First-principles data

## Ga4AlAs5 (space group I-4)
TASK results
theoretical excess of the least direct gap over the band gap in TASK: 0.00 eV